Simulation summary

Sr2La2MgSn3O12 [P1]
functional: r²SCAN
lattice thermal conductivity along the a axis at 300 K from the Boltzmann transport equation with r2SCAN: 3.80 W/(m·K)
phonon thermal conductivity along b at 300 K from r²SCAN Boltzmann transport calculations: 4.28 W/(m·K)
lattice thermal conductivity along the c axis at 300 K (BTE, r2SCAN): 4.31 W/(m·K)
phonon mean free path at 50% cumulative lattice thermal conductivity at 300 K (BTE, r2SCAN): 67.3 nm
directionally averaged lattice thermal conductivity κ_l at 300 K for a monoisotopic composition (Peierls–Boltzmann equation, r2SCAN): 4.14 W/(m·K)
4-phonon to total scattering rate ratio for heat-carrying modes (phonon BTE, r2SCAN, 300 K): 5.6 %

ordered Mg0.5Hg0.25Cd0.25S [I-42m], temperature: 300, mass of: S, mass: 79.0
functional: Boltzmann equation in r2SCAN+rVV10, with S's mass set to 79
Tr(κ_ph)/3 at T = 300 K from the phonon Boltzmann equation at the r2SCAN level, with one atomic species assigned a different mass: 2.46 W/(m·K)
maximum directional κ_L at 300 K from the r2SCAN phonon Boltzmann transport equation with one element's mass modified: 2.89 W/(m·K)
smallest principal component of the lattice thermal conductivity tensor at 300 K from the Boltzmann transport equation with r²SCAN and a modified mass for one element: 1.60 W/(m·K)
κ_L,max/κ_L,min at 300 K (r²SCAN, BTE, mass of one element modified): 1.81
mean phonon thermal conductivity of the isotopically pure crystal at 300 K from the Boltzmann transport equation in r2SCAN, with the mass of one element altered: 2.49 W/(m·K)
mean fractional linewidth ⟨Γ/ω⟩ at T = 300 K from the phonon BTE (r2SCAN, one element assigned a different mass): 2.13 %

zircon-type ScVO4 [I41/amd]
functional: r2SCANh
high-frequency relative permittivity: 4.41
min. optical phonon freq. (Γ point): 108 1/cm
maximum phonon frequency ω_max at Γ (with NAC): 996 1/cm

skutterudite Ge3Ir2S3
functional: Boltzmann equation in r2SCAN
relative coherence contribution to the lattice thermal conductivity at 300 K (BTE, r2SCAN): 1.00 %
ratio of maximum to minimum directional lattice thermal conductivity at 300 K from the Boltzmann transport equation with the r2SCAN functional: 1.05
300 K lattice thermal conductivity (LTC) in the lowest-κ direction from r2SCAN Boltzmann transport calculations: 13.94 W/(m·K)
r2SCAN Boltzmann-equation mean phonon linewidth relative to frequency at 300 K: 0.60 %
isotropic average of the lattice thermal conductivity tensor at 300 K (Boltzmann transport, r2SCAN meta-GGA): 14.17 W/(m·K)

ZnSb4O9 [P2/c]
functional: HSE06
κ_lat (a axis, 300 K, HSE06 BTE): 2.96 W/(m·K)
lattice thermal conductivity along the b axis at 300 K from the Boltzmann transport equation with HSE06: 3.21 W/(m·K)
HSE06 lattice thermal conductivity κ_lat in the c direction at 300 K from the phonon Boltzmann equation: 4.29 W/(m·K)
mean free path above which phonons carry half of the heat at 300 K (Boltzmann transport, HSE06): 47.9 nm
average lattice thermal conductivity without isotope scattering at 300 K from the Boltzmann transport equation using HSE06: 3.45 W/(m·K)
fraction of the scattering of heat-carrying phonons arising from four-phonon (4ph) processes in an HSE06 Boltzmann transport calculation at 300 K: 8.6 %

Sr2IrAl [R3m]
functional: optB86b-vdW
E_form: -0.4 eV atom⁻¹

Fe5Ga2Si [P4/mmm]
functional: r²SCAN
magnetic moment per atom: 1.5 Bohr magnetons per atom

Ba5Ga6O14 [Cmc21]
functional: r²SCAN
density: 5.45 g/cm^3
energy relative to competing phases: 42 meV per atom
E_coh per atom: 5.18 eV atom⁻¹

NdRhCu [Imma]
functional: anisotropic Eliashberg theory in r2SCAN
anisotropic Eliashberg T_c (r2SCAN, with any spin-orbit correction): 0.0 K

Sr2N [R-3m]
functional: vdW-DF-cx
single-layer E_vac − E_VBM (E_vac − E_F for a metal): 3.48 eV
vacuum-level shift from one side of a freestanding layer to the other: 0.00 eV
calculated ΔE_g (free-standing 1L − bulk): 0.00 eV
isolated-layer net areal moment density m/A: 0 μB per nm²
exfoliation energy: 60.5 meV Å⁻²

VCoB3(101) [Cmcm], non-spin-polarized
functional: r²SCAN
surface formation energy: 2.6 J/m²

Sr7In3O2 [Cmmm]
functional: GGA-PBEsol
shear modulus μ: 27 GPa
Young modulus: 65 GPa

Rb4PbP2Se8(021) [Ibam]
functional: r2SCAN+rVV10
surface formation energy: 0.3 J/m²

CaHgO2 [R-3m], start: r²SCAN, carriers: electrons
functional: G0W0@r2SCAN, with spin-orbit coupling where it matters, averaged at 300 K, over all directions
average electron effective mass (G0W0): 0.646 m0

Sr2MgGe2O7 melilite(101)
functional: r²SCAN
valence band maximum below the vacuum level: 5.6 eV

Mg4Al6O13 [I-43m]
functional: the Bethe-Salpeter equation (on r2SCAN's bands)
BSE binding energy of the lowest singlet exciton: 0.819 eV
energy of the first non-dark singlet exciton relative to the lowest singlet: 426 meV
energy separation from S_1 to the first bright excitonic state: 426 meV

CdSnBi2 [I-42d]
functional: r2SCAN+rVV10
atomic volume: 38 Å³/atom

galena (PbS) [Fm-3m]
functional: r2SCAN+rVV10
density: 7.58 g/cm^3
E_coh per atom: 3.76 eV atom⁻¹
measured: density = 7500 kg/m³, or 7.5 g/cm³ (cubic, 299 K), cohesive energy = 137 kcal/mol

ScTa3O9(102) [P21/m]
functional: r²SCAN
surface formation energy: 1.0 J/m²

ordered HgTe0.75S0.25 [P-43m]
functional: HSE06
atomic volume: 33 Å³/atom

Na2Bi4O7 [C2/c]
functional: r²SCAN
maximum directional lattice thermal conductivity at 300 K from the Boltzmann transport equation with r2SCAN: 1.54 W/(m·K)

MoTeSe [P63mc]
functional: r2SCAN+rVV10
bulk modulus B: 46 GPa

SrAg2SiSe4 [I222]
functional: HSE06
calculated bandgap energy: 1.0 eV

Cu2CdGeTe3S [Cm]
functional: r2SCAN+rVV10
lattice thermal conductivity along the a axis at 300 K from the Boltzmann transport equation with r2SCAN: 4.29 W/(m·K)
phonon thermal conductivity along b at 300 K from r²SCAN Boltzmann transport calculations: 3.99 W/(m·K)
lattice thermal conductivity along the c axis at 300 K (BTE, r2SCAN): 3.79 W/(m·K)
phonon mean free path at 50% cumulative lattice thermal conductivity at 300 K (BTE, r2SCAN): 107.4 nm
directionally averaged lattice thermal conductivity κ_l at 300 K for a monoisotopic composition (Peierls–Boltzmann equation, r2SCAN): 3.94 W/(m·K)
4-phonon to total scattering rate ratio for heat-carrying modes (phonon BTE, r2SCAN, 300 K): 14.7 %

MnSn2 [I4/mcm]
functional: r2SCAN+DMFT at 600 K with a fixed double counting
light transmittance τ_v (metal film, thickness 10 nm, DMFT): 13 %
band gap in the paramagnetic state (DMFT optics): 0.0 eV
optical spectral weight ratio SW_DMFT/SW_band (0.5 eV cutoff): 124 %
α(5000 nm) from DMFT: 30.0 per μm
DMFT reflectance at 5000 nm: 85 %
α_sol (flat surface, DMFT): 33.3 %

Ti2VC3 [Immm]
functional: r²SCAN
E_form: -0.8 eV atom⁻¹

BiNbO4(100) [Pbcn]
functional: r2SCAN+rVV10
surface formation energy: 0.7 J/m²

CaHg2Bi [I4/mmm]
functional: r²SCAN
CIELAB a* − b*: -2.3

Ta2WOs [Fm-3m]
functional: r²SCAN
calculated bandgap energy: 0.0 eV

Bi2InSe4 [R-3m]
functional: r2SCAN+rVV10
magnetic moment per atom: 0.0 Bohr magnetons per atom

Zr3SiN [Cmcm]
functional: G0W0@r2SCAN
excited-electron lifetime at 2 eV from one-shot GW: 8.0 fs
single-shot GW inelastic MFP of excited electrons at 2 eV: 3.1 nm
single-shot GW inelastic MFP of excited electrons at 5 eV: 0.5 nm
τ_h at 2 eV (G₀W₀): 5.8 fs
hole IMFP at 2 eV (G0W0): 1.5 nm

B20 RuGe [P213]
functional: HSE06
κ_lat (a axis, 300 K, HSE06 BTE): 11.70 W/(m·K)
lattice thermal conductivity along the b axis at 300 K from the Boltzmann transport equation with HSE06: 11.70 W/(m·K)
HSE06 lattice thermal conductivity κ_lat in the c direction at 300 K from the phonon Boltzmann equation: 11.70 W/(m·K)
mean free path above which phonons carry half of the heat at 300 K (Boltzmann transport, HSE06): 40.7 nm
average lattice thermal conductivity without isotope scattering at 300 K from the Boltzmann transport equation using HSE06: 12.42 W/(m·K)
fraction of the scattering of heat-carrying phonons arising from four-phonon (4ph) processes in an HSE06 Boltzmann transport calculation at 300 K: 3.0 %